Computed values

Compound	Space group	experiment	Method	Result
SnSb2Se3S	Pnma	-	r²SCAN+rVV10	density 5.57 g/cm^3; energy relative to the most stable decomposition products 26 meV/atom; atomization energy per atom 3.22 eV/atom
beta-FeSe	P4/nmm	density 6.7 g/cm³ (300 K), cohesive energy 707 kJ/mol (heats of formation)	r²SCAN+rVV10	density 5.33 g/cm^3; atomization energy per atom 4.20 eV/atom